Computed values

r2SCAN gives Sn2Ca6NF (space group Fm-3m) a net magnetic moment μ of 0.00 μB/atom.